Computed values

Within DFT (LDA), the Ti₅Sn₃ (0001) surface in P6₃/mcm, No. 193 is found to have a surface energy σ of 1.72 J/m^2.
Within DFT-r2SCAN, the Ta₅W₄ (301) surface in I4/mmm, No. 139 is found to have a surface energy σ of 2.99 J/m^2.
The (0001) surface of ikunolite (Bi₄S₃) was studied in r2SCAN+D4, where its surface energy σ equals 0.16 J/m^2.
Within r2SCAN+rVV10, the CuIn₃₁Sn₁₆Se₁₆ (110) surface in P2, No. 3 is found to have a surface energy σ of 0.49 J/m^2.
Within DFT-r2SCAN, the (021) surface of Zr3GeSi in Cmmm is found to have a surface energy σ of 1.93 J/m^2.
Within DFT (LDA), the Ti₄TaN₄ (001) surface in I4/m, No. 87 is found to have a surface energy σ of 1.87 J/m^2.
the La₂Cu₂In (110) surface in P4/mbm, No. 127 was studied in DFT-r2SCAN, where its surface energy σ equals 1.05 J/m^2.
Within DFT-r2SCAN, the Co₂Pt₃ (105) surface in I4/mmm, No. 139 is found to have a surface energy σ of 1.79 J/m^2.
the Sc₅TlGa₂ (112) surface in I4/mcm, No. 140 was studied in DFT-r2SCAN, where its surface energy σ equals 1.32 J/m^2.
Within RPBE, the (110) surface of Cd2InBi5 in C2/m is found to have a surface energy σ of 0.04 J/m^2.
Within DFT-r2SCAN, the ZrCdZn₂ (111) surface in P4/mmm, No. 123 is found to have a surface energy σ of 1.35 J/m^2.
the NiRuGa₂ (211) surface in P4/mmm, No. 123 (spin-restricted) was studied in DFT-r2SCAN, where its surface energy σ equals 1.71 J/m^2.